Simulation summary

- LiN3Ti2 (Cmcm, No. 63): HSE volume 11.0 Å³/atom
- Pt4W (I4/m, No. 87), (110) surface plane: r²SCAN work function 5.01 eV